Computed values

## Rb4IrO4 [C2/m], neutral Ir vacancy, 36-atom cell
r2SCAN results
net spin moment of the cell: 11 μB
largest spin moment on one atom: 1.178 μB